DFT results

| Compound | Space group | System | Theory | Remark | Result |
|---|---|---|---|---|---|
| monoclinic hafnium(IV) oxide | P2_1/c, #14 | nearest-neighbor F_i–Zr_Hf pair, q = -1 | DFT-r2SCAN | - | average Bader charge of 2 O atoms 3.0 Å from the defect center -1.29 e; Q_O (Bader, single atom at r = 3.1 Å from the defect centre) -1.35 e; Q_Hf (Bader, single atom at r = 3.2 Å from the defect centre) 2.67 e; Q_O (Bader, single atom at r = 3.2 Å from the defect centre) -1.34 e; Q_O (Bader, single atom at r = 3.3 Å from the defect centre) -1.33 e; Q_O (Bader, single atom at r = 3.4 Å from the defect centre) -1.36 e |
| InAlP2:Si (space group P-4m2) with Si substituting 1.56% of P, [Si_P] = 3.4×10²⁰ cm⁻³ | - | non-SOC calculation, ordered alloy host at its undoped r2SCAN lattice constants, periodic neutral impurity array | TASK on r²SCAN geometries | not checked against measurements | doping-induced energy shift of the lowest VBM sublevel, minority spin -0.281 eV; minority-spin spectral weight carried by the lowest level arising from the splitting of the valence band maximum (VBM) 8 %; shift of the second-lowest minority-spin VBM-derived level upon doping -0.092 eV; spectral weight of the second-lowest VBM-derived level (minority spin) 36 %; doping-induced shift of the third-lowest split valence-band-edge level in the minority-spin channel 0.098 eV; spectral weight of the 3rd-lowest sublevel of the split valence band maximum, minority-spin channel 42 % |